{"formula": "Co4CaSrO4", "sg": "I422, No. 97", "xc": "DFT-PBEsol", "remark": "doubtful", "volume [Å³ per atom]": 14.4}
{"formula": "InCs2Cl5", "sg": "P4/mmm, No. 123", "case": "under uniaxial strain of +1% in the [100] direction", "xc": "DFT (r2SCAN)", "volume [Å³ per atom]": 36.4}